Calculated properties

Mn3MgTe4 (P-4m2) / r2SCAN+rVV10 and PBEsol+U / static dielectric constant 8
ordered In0.75Al0.25P (P-43m), 600 K / r2SCAN meta-GGA / frequency below which heat is carried (50%) 49 cm-1 / frequency below which heat is carried (90%) 76 cm-1
MoO3 (Pc) / r2SCAN and r2SCAN+rVV10 (remark: signs depend on the cell's orientation) / electrons' part of the Pockels coefficient (r11) -6.78 pm/V / electrons' part of the Pockels coefficient (r42) 4.40 pm/V / electrons' part of the Pockels coefficient (r33) 6.20 pm/V / electrons' part of the Pockels coefficient (r23) 3.86 pm/V / electrons' part of the Pockels coefficient (r13) 0.30 pm/V / electrons' part of the Pockels coefficient (r31) -0.33 pm/V
Ni2SrGe2 (I4/mmm) / r2SCAN meta-GGA / plasma energy 5.2 eV / root mean square Fermi speed 0.54 ×10⁶ m/s / states of both spins at Fermi level 0.62 per eV per atom / electron phonon coupling lambda 0.82 / transport electron phonon coupling 0.96 / phonon energy below which half of the transport coupling lies 6.6 meV
BaCu4TiO17P4 (P4212) / HSE06 hybrid DFT / electronic permittivity 3.15 / refractive index 1.77 / birefringence 0.007 / reflectance below the gap 0.078 / electronic polarisability 32.8 Å³ per formula unit
Cd2HgTe2Se (Cmc21) / r2SCAN+rVV10 / non-polar reference's energy above the crystal 124 meV/atom
SrCaMgAs2 (Cmc21) / r2SCAN + spin-orbit coupling / undoped Seebeck coefficient (a, 600 K) -888 μV/K / undoped Seebeck coefficient (a, 900 K) -624 μV/K / undoped Seebeck coefficient (b, 600 K) -113 μV/K / undoped Seebeck coefficient (b, 900 K) -150 μV/K / undoped Seebeck coefficient (c, 600 K) 607 μV/K / undoped Seebeck coefficient (c, 900 K) 364 μV/K
NiSrSi2O6 (C2/c), 300 K / r2SCAN+U / lattice thermal conductivity within one 100 nm grain (a) 3.9 W/(m K) / lattice thermal conductivity within one 100 nm grain (b) 3.3 W/(m K) / lattice thermal conductivity within one 100 nm grain (c) 5.6 W/(m K)
NbAg3Te2S2 (Cmm2) / r2SCAN+rVV10 and r2SCAN / mean longitudinal polar phonon 25 meV
painite (CaAl9ZrO18B) / r2SCAN meta-GGA / rms displacement at 298 K (B, c) 0.071 Å / rms displacement at 298 K (B, perpendicular to c) 0.055 Å / rms displacement at 298 K (O, c) 0.062 Å / rms displacement at 298 K (O, perpendicular to c) 0.063 Å
PtCaSr3O6 (R-3c), 600 K / r2SCAN meta-GGA / lattice thermal conductivity within one 100 nm grain (a) 2.2 W/(m K) / lattice thermal conductivity within one 100 nm grain (b) 2.2 W/(m K) / lattice thermal conductivity within one 100 nm grain (c) 3.0 W/(m K)
AlSc2F9 (P-3m1) / r2SCAN meta-GGA / electronic permittivity 2.05 / ionic permittivity 4.32 / refractive index 1.43 / birefringence 0.001 / reflectance below the gap 0.031 / electronic polarisability 10.8 Å³ per formula unit
Nb3AsTe3 (P63/m) / r2SCAN meta-GGA / zero point swelling 0.33 % of volume / volume at 300 K 24.65 Å³/atom / density at 300 K 7.09 g/cm³ / static bulk modulus 69 GPa / bulk modulus at 0 K 68 GPa / bulk modulus at 300 K 66 GPa
AlCdAsSe (R3m), 300 K / r2SCAN+rVV10 / lattice thermal conductivity 11 W/(m K) / isotopically pure lattice thermal conductivity 11 W/(m K) / lattice thermal conductivity in 100 nm grains 6.2 W/(m K) / lattice thermal diffusivity 7.4 mm²/s / isochoric heat capacity 1.52 MJ/(m³ K) / heat capacity weighted anharmonic linewidth percent of frequency 0.92
Janus SnSeS (P3m1), holes / r2SCAN + spin-orbit coupling (remark: The undoped crystal's own electrons and holes change the coefficient by 10 μV/K or more up to 10¹⁸ per cm³ at 900 K, and the second set's often at heavier doping and lower temperature too. Those values hang on the gap, and on giving electrons and holes the same relaxation time. r2SCAN usually makes a gap too narrow. HSE06 gives these bands a gap of 1.48 eV) / Seebeck coefficient at 600 K (doping 1e+18 per cm³) 715 μV/K / Seebeck coefficient at 600 K (doping 1e+19 per cm³) 518 μV/K / Seebeck coefficient at 600 K (doping 1e+20 per cm³) 325 μV/K / Seebeck coefficient at 600 K (doping 1e+21 per cm³) 158 μV/K
hexagonal CdTe / r2SCAN+rVV10 / mean phonon frequency (Cd) 95 cm-1 / mean phonon frequency (Te) 107 cm-1
ScAgCaF6 (P42nm) / r2SCAN meta-GGA (remark: signs depend on the cell's orientation) / ions' part of the Pockels coefficient (r33) 0.30 pm/V / ions' part of the Pockels coefficient (r51) -0.45 pm/V / ions' part of the Pockels coefficient (r13) -0.35 pm/V
CuLuO2 (R-3m), holes in the valence band / r2SCAN + spin-orbit coupling / highest power factor over relaxation time (300 K) 43 ×10¹⁰ W/(m K² s) / highest power factor over relaxation time (600 K) 62 ×10¹⁰ W/(m K² s) / highest power factor over relaxation time (900 K) 70 ×10¹⁰ W/(m K² s)
PdMnAsO6 (C2/c), 300 K / r2SCAN+U / cubic forces at classical thermal displacements percent of harmonic 12 / four phonon percent of heat carrying phonons scattering 2 / tunnelling percent of conductivity 3
KGdP4O12 (C2/c), at 300 K / r2SCAN meta-GGA / frequency below which heat is carried (50%) 57 cm-1 / frequency below which heat is carried (90%) 448 cm-1
MoK3F6 (Fm-3m) / r2SCAN+U (remark: has imaginary modes; without LO-TO splitting) / highest zone-center phonon 556 cm⁻¹
Th2B2C3 (Pnnm) / HSE06 + spin-orbit coupling / undoped Seebeck coefficient (a, 300 K) -13 μV/K / undoped Seebeck coefficient (a, 600 K) -22 μV/K / undoped Seebeck coefficient (a, 900 K) -27 μV/K / undoped Seebeck coefficient (b, 300 K) -11 μV/K / undoped Seebeck coefficient (b, 600 K) -17 μV/K / undoped Seebeck coefficient (b, 900 K) -16 μV/K
Y3CuSiS7 (P63) / r2SCAN meta-GGA / electronic permittivity 6.84 / ionic permittivity 8.45 / refractive index 2.62 / birefringence 0.060 / reflectance below the gap 0.200 / electronic polarisability 38.1 Å³ per formula unit
Na2O2 (P-62m) / r2SCAN meta-GGA / formation energy -1.2 eV per atom; vs expt.: formation enthalpy -123 kcal/mol (298 K)